Pca21 HfO2(100) on Fm-3m Cu(100) by r²SCAN+rVV10 (remark: this method missed its lab check) → clamped-ion relative permittivity of the film in the thickness direction 4.63
ZrIr3 on AlGaN2(0001) by r²SCAN with HSE06 band edges (remark: this method failed its lab check) → Schottky barrier Φ$_n$ 2.33 eV, Schottky barrier Φ$_p$ 1.86 eV
Fm-3m TmN(100) on R-3c LaAlO3(01-12) by r²SCAN+rVV10 → shortest interatomic distance across the interface 2.20 Å
Ga$_{0.5625}$Al$_{0.4375}$N/Ga$_{0.9375}$Al$_{0.0625}$N, coherently strained to (10$\bar{1}$0)-oriented GaN by HSE06 + spin-orbit coupling → conduction band discontinuity ΔE$_c$ (positive if higher in Ga0.9375Al0.0625N) -0.376 eV, calculated band gap E$_g$ of Ga0.5625Al0.4375N 3.911 eV, calculated band gap E$_g$ of Ga0.9375Al0.0625N 3.323 eV
cubic TiW (111) [bcc (111)]/trigonal MgI$_2$ (01$\bar{1}$1) by r²SCAN+rVV10 → shortest interatomic distance across the interface 2.74 Å, potential step due to the interface dipole -0.68 eV
hexagonal Ti$_3$Se$_4$ (10$\bar{1}$0) contact to tetragonal Ga$_2$AsP (100) [zincblende (110)] by r²SCAN+rVV10 with HSE06 band edges (remark: this method failed a lab check: a barrier's change between two metals on one substrate) → Schottky barrier Φ$_n$ 0.97 eV, Schottky barrier Φ$_p$ 0.79 eV
Ir (111)/ZnGa$_2$O$_4$ (001) (spinel type) by r²SCAN+rVV10 → separation between the metal and substrate slabs 1.90 Å
P4/mmm FePd(001) on P41212 SiO2(100) by r²SCAN+rVV10 → shortest interatomic distance across the interface 1.94 Å
Pnma TiB(001) on Fm-3m MgO(100) by r²SCAN+rVV10 with HSE06 band edges (remark: this method failed a lab check: a barrier's change between two metals on one substrate) → Schottky barrier Φ$_n$ 2.53 eV, Schottky barrier Φ$_p$ 4.17 eV
zinc-blende ZnTe (110) covered by hexagonal BN (0001) by r²SCAN+rVV10 with HSE06 band edges → valence band discontinuity ΔE$_v$ (positive if higher in BN) -1.21 eV, conduction band discontinuity ΔE$_c$ (positive if higher in BN) 2.27 eV
trigonal SiO$_2$ (01$\bar{1}$1) covered by X$_1$-La$_2$SiO$_5$ (100) by r²SCAN+rVV10 with HSE06 band edges → valence band discontinuity ΔE$_v$ (positive if higher in La$_2$SiO$_5$) 2.15 eV, conduction band discontinuity ΔE$_c$ (positive if higher in La$_2$SiO$_5$) 0.52 eV
substitutional Al on the Si site at the Ti(0001)/4H-SiC(0001) interface, 3.05×10¹⁴ per cm² by DFT (r2SCAN) (remark: a lone dopant may differ; an idealized interface; this method failed its lab check on Si and Ge) → change in the conduction-band Schottky barrier with dopant segregation (doped − undoped) 1.24 eV